Y6ScAlN8 [P2/m] | GGA-PBEsol | volume: 13 Å^3/atom